DFT results

Q: What does HSE06@PBE give for the (1 0 0) surface of strontium hafnium zirconium oxide (Sr2HfZrO6) (I4/m) (film 8.6 angstroms in thickness)?
A: The theoretical E_gap is 5.27 eV.

Q: What does LDA give for the (11-20) surface of MoRu intermetallic (P-6m2) (film 5.5 angstroms in thickness)?
A: The theoretical E_gap is 0.00 eV.
When bulk Mo0.5Ru0.5 (alloy) is measured, the band gap is 0 eV (a metal, no gap).